Simulation summary

PbMo6S8 (R-3), (10-11) surface
functional: r2SCAN
surface energy: 0.44 J/m²

Co2Pd (Pnma, #62)
functional: r2SCAN
formation energy: 0.05 eV per atom